Task: estimate the rSCAN result for an isolated sheet of GaTe (remark: without LO-TO splitting).
Answer: top optical phonon 290 cm-1

Task: estimate the DFT (PBEsol) result for A-type Lu2O3 (P-3m1) (+0.75% biaxial strain in the (0001) plane).
Answer: lattice constant a 3.590 Å, lattice constant c 5.670 Å, density 10.44 g/cm³, mean distance to the nearest neighbour 2.225 Å, shortest distance from Lu to its first shell of neighbours 2.155 Å and longest distance from Lu to its first shell of neighbours 2.508 Å
Experiment gives unstrained Lu2O3 (Ia-3) a density of 9.4 g/cm³ (powder).